crystal; space group; system; functional; remark; result
Si(GeH3)3-H + H2O2 + HCl in water, oxidation at the Si-H bond (cluster model of SiGe); -; 3 further explicit waters, etchant at 1 mol/L, its parts already together, one-step oxidation; ωB97M-V/SMD//B3LYP-D4; "this method missed its lab check; probably too high, as this functional overestimates saddles with a long O-O bond"; "free energy of activation ΔG_act (25 °C, max. rise from reactants or any prior minimum) 138.5 kJ/mol; log10 of the per-bond transition state theory rate in s⁻¹ at 25 °C with 1 M preformed etchant complex -11.5"
Al8SbAs7; F-43m, No. 216; Co interstitial, an ordered alloy; r²SCAN; this charge state isn't settled; net atomic charge of Co from Bader analysis, defect charge state 0 -0.39 e
amorphous InGaZnO4 of low density (5.24 g/cm³); -; "H atom (neighbours Zn at 1.64 Å (which has 2 O), Zn at 1.71 Å (3 O); nearest O at 2.79 and 3.03 Å) at an O vacancy holding one H (charge 0; as H on metal; the missing O was bonded to 2 Ga and 1 Zn; nearest metals Zn at 1.6 Å, Ga at 1.9 Å, Ga at 2.7 Å, Zn at 2.8 Å and Zn at 3.6 Å)"; LAK on r2SCAN geometries; "not checked against measurements; a learned potential made the glass; this form is never the stable one in HSE06"; "¹H isotropic hyperfine parameter a 80.6 MHz; smallest-magnitude eigenvalue of the ¹H hyperfine matrix 77.0 MHz; ¹H hyperfine coupling tensor principal component (intermediate in magnitude) 78.4 MHz; principal ¹H hyperfine coupling constant of greatest magnitude 86.5 MHz"
Al3Sc (scandium trialuminide); Pm-3m, No. 221; Cd substituting for Al; PBEsol on r2SCAN geometries; not checked against measurements; defect formation energy of dissolved Cd, chemical potentials fixed by bulk Cd and bulk Al 0.34 eV
luzonite Ga3AlAs4; P-43m, No. 215; Pd substituting for Al, an ordered alloy; DD-RSH-CAM; less sure for a partly filled d or f shell; "E(1+/0) - E_VBM 0.26 eV; E_CBM - E(1+/0) 1.63 eV; E(0/1-) - E_VBM 0.71 eV; E_CBM - E(0/1-) 1.18 eV; E(1-/2-) - E_VBM 1.29 eV; E_CBM - E(1-/2-) 0.60 eV"
zircon-type hafnium(IV) silicate; -; Bi substituting for Hf, charge 0, spin 1/2, about D2d symmetry, nucleus: Bi with 8 O at 2.21 to 2.35 Å, part of the defect and with the most spin; DD-PBE0 on HSE06 geometries; the isotropic part lacks core polarization; "isotropic ²⁰⁹Bi hyperfine coupling a 36035 MHz; anisotropic ²⁰⁹Bi hyperfine constant b (A∥ = a + 2b) 8.37 MHz"
Pt (platinum); Fm-3m, No. 225; diffusion of interstitial He, under 1 bar of He, as if the solution stayed dilute and no compound formed; r2SCAN + harmonic transition-state theory; "not checked against measurements; run without spin, though r2SCAN would give the crystal moments; in at least one functional the barrier is too small to resolve; rough, as the barrier is comparable to kT"; "log₁₀[Φ/(atoms m⁻¹ s⁻¹)] at 100 °C -51.9; log₁₀[Φ/(atoms m⁻¹ s⁻¹)] at 400 °C -21.4; log₁₀[Φ/(atoms m⁻¹ s⁻¹)] at 800 °C -7.3"
amorphous multicomponent oxide with In, Ga and Zn cations in a mole ratio of 10:1:1; -; "O atom (bonded to 4 In; 3.04 Å from the defect) at an O vacancy with one H 2.5 Å away (charge -1; as H on metal; the missing O was bonded to 2 In and 1 Ga; the metals nearest to the vacant site are In at 1.4 Å, Ga at 1.6 Å, In at 2.2 Å, In at 3.2 Å and In at 3.5 Å)"; HSE06 on r2SCAN geometries; "such values missed their lab check; a learned potential made the glass; metals trap two of the electrons, and in HSE06 such forms are almost never as stable as charge +1"; C_Q(¹⁷O) -1.90 MHz
SnF4(001); -; reaction Sn* + 4 F* + 2 N2H4(g) → Sn vacancy + SnF4(N2H4)2(g) at a top Sn atom (originally bonded to 6 F), 1.65 nm² cell; RPBE//r2SCAN+rVV10; not checked against measurements; ΔE_rxn per atom removed (overall reaction) -0.25 eV
the reaction Ni(dmap)2* → Ni(dmap)* + dmap* on Ni/Si-terminated NiSi(111) precovered with 3.9 I per nm²; -; 1.54 nm² cell, dmap: 1-dimethylamino-2-propoxide; rev-vdW-DF2; this method missed its lab check on clean surfaces' barriers; ETS − EIS, with the adsorbed reactant as initial state 0.44 eV
ZrC; Fm-3m; in tension along [111], other stresses relaxed; r²SCAN; past the first instability in r2SCAN; "transverse strain perpendicular to the loading direction and to [1-10] at 17.5% tensile strain -2.4 %; transverse strain perpendicular to the loading direction and to [1-10] at 20% tensile strain -2.7 %; transverse strain perpendicular to the loading direction and to [1-10] at 22.5% tensile strain -2.9 %; transverse strain perpendicular to the loading direction and to [1-10] at 25% tensile strain -3.2 %; transverse strain perpendicular to the loading direction and to [1-10] at 27.5% tensile strain -3.5 %; transverse strain perpendicular to the loading direction and to [1-10] at 30% tensile strain -3.7 %"
Cd adatom on free-standing 1L 1H-MoTe2 with one V_Mo point defect; -; -; HSE06+rVV10 on r2SCAN+rVV10 geometries; "not checked against measurements; assumes that the spin changes freely"; ΔE‡ for passage through the sheet from the most stable site 1.83 eV
monoclinic P21/c Hf0.5Zr0.5O2 co-doped with Sr (6.25%) and Ta (12.5%) on the cation sublattice; -; stress-free, one quasi-random Hf13Zr13Ta4Sr2O64 cell; HSE06 on r2SCAN+rVV10 geometries; not checked against measurements; relative energy with respect to the ferroelectric Pca2_1 phase -72.2 meV per formula unit
Ir(111) + 1/4 ML O (fcc hollows, 2×2); -; band of the C-H stretch of CH bonded to two C and Ru (5 modes per cell) at the reacting site after the step RuCp2 → Ru(C5H5)* + C5H5*, 1.0 nm² cell; rev-vdW-DF2; "such values missed their lab check in r2SCAN+rVV10; the product may have lower forms"; intensity-weighted centroid of the harmonic frequencies 3147 cm⁻¹
clean W(110); -; "F atom (bonded to W; F-W 1.84 Å; one of 2 alike) of intact adsorbed WF6, coverage 0.88 per nm²"; RPBE ΔSCF on r2SCAN+rVV10 geometries; "its lab check passed, but had no case like this; at best metastable, as a reacted form is lower"; F 1s core-level binding energy relative to EF (calibrated against one experimental peak) 684.73 eV
4H-SiC(0001), with one OH on each top Si atom; -; ordered monolayer of the aminosilane C10H16F9NSi (O-H* + R-SiMe2(NMe2) → O-SiMe2R* + HNMe2, R = 1H,1H,2H,2H-perfluorohexyl); r2SCAN+rVV10 on rev-vdW-DF2 geometries; "this kind of calculation missed its lab check; on the hexagonally stacked one of this polytype's two terraces"; grafting density σ with minimum energy per molecule (σ = 2.04, 2.44 or 3.05) 2.04 molecules/nm²
near-interface B_Si–H complex in SiO2/Si(001) model 2; -; 0.6 Å into the amorphous SiO2 from interface 1; HISS; "one site in one model; not checked against measurements"; ΔE_pass (molecular H2 reference, EF at Si midgap, negative if exothermic) -0.87 eV
reaction TiI4* + Al* → TiI3* + AlI* on Al-terminated γ-TiAl(110) precovered with 17.5 Al per nm²; -; 1.37 nm² cell; optB88-vdW//rev-vdW-DF2; "the same calculation in rev-vdW-DF2 missed its lab check on clean surfaces' barriers; an adsorbed state may be short-lived; it may split as it lands"; activation energy Ea (reference: reactants adsorbed separately) 0.23 eV
a-InZnO (In:Zn = 1:3); -; "Zn atom (bonded to 3 O; 1.15 Å from the defect) at an O vacancy (charge 0; the missing O was bonded to 4 Zn; nearest metals Zn at 1.2 Å, Zn at 1.5 Å, Zn at 2.6 Å, Zn at 3.0 Å and Zn at 3.0 Å)"; r²SCAN; "such values missed their lab check; a learned potential made the glass; it may ionize in a larger cell; includes a lasting rearrangement of the glass"; "electric quadrupole interaction constant C_Q(⁶⁷Zn) -14.3 MHz; ηQ 0.38"
reaction N2H4* → 2 NH2* on Ru(0001) precovered with 1.9 (MeCp) per nm²; -; 1.59 nm² cell; harmonic transition-state theory on rev-vdW-DF2; "this method missed its lab check on clean surfaces' barriers; any barrier to entering the layer is left out"; decadic logarithm of the reactive sticking coefficient at 300 °C in the absence of blocking by the layer 0.0
IrO2 (iridium(IV) oxide); P42/mnm, No. 136; vacancy-assisted Sn migration, on Ir's site, paired with a vacancy of Ir; r²SCAN; "not checked against measurements; a structure wasn't relaxed in its final electronic state; activation energies built on it missed their lab check"; "Em (3D) 4.96 eV; highest transition-state energy among the impurity hops, referenced to the ground-state impurity–vacancy complex 3.42 eV"
α-cristobalite SiO2(101) surface with 4.9 NH2 groups per nm²; -; "etch step (*O)SiF3 + HF(g) + NH3(g) → *OH + NH3(g) + SiF4(g) (HF breaking the last Si-O back bond, with NH3 as the proton's relay; once the site has reacted with 2 HF), 1.63 nm² cell"; transition-state theory on r2SCAN+rVV10; "this method missed its lab check on barriers; the products lie above the transition state; the surface is metastable, as it has a lower form"; "common logarithm of the rate constant in s⁻¹ at 25 °C for barrier crossing from an intermediate 2.8; common logarithm of the rate constant in s⁻¹ at 250 °C for barrier crossing from an intermediate 7.4; common logarithm of the rate constant in s⁻¹ at 600 °C for barrier crossing from an intermediate 9.9"
MoO2Br2 + In(CH3)3 → MoO2(CH3)Br + In(CH3)2Br (gas-phase ligand exchange); -; -; r2SCAN-D4//ωB97X-D3(BJ); "not checked against measurements; DFT didn't confirm the whole path; part of the path wasn't followed, so the barrier may be higher"; ΔH‡(298 K) from separated reactants on the singlet surface -12.8 kJ/mol
monoclinic (P21/c) HfO2 with Y on 6.25% of the cation sites and Mo on 3.12% of the cation sites; -; stress-free, one quasi-random Hf29Y2MoO64 cell; r2SCAN+rVV10; not checked against measurements; relative energy with respect to the ferroelectric Pca2_1 phase -35.3 meV per formula unit